crystal	symmetry	case	theory	ionization potential [eV]
HgSnCO	R3m	(11-20) surface, 14.5 Å film	r2SCAN	5.47
InGaAlAs3	-	(100) thin film, about 8 Å thick ({100} on the underlying tetragonal axes), with Sb for the outermost As	r2SCAN+D3(BJ)	4.53
In2BrI	Amm2	(010) surface, 4.6 Å film	PBEsol	5.26
(100) Ag2AlGaAs2I2 surface	C2	15.3 Å film	HSE06@PBE	5.23